Simulation summary

With r2SCAN+rVV10, we obtain for the (001) surface of MgZrN2 [I41/amd] a semilocal electron affinity χ = E_vac − EC of 3.50 eV and a semilocal ionisation potential IP = E_vac − EV of 4.43 eV.
Calculations on Sr2MnCl6 [P21/c] with r2SCAN+U (remark: the magnetic order is undecided) yield a net magnetic moment μ of 0.00 μ_B/atom.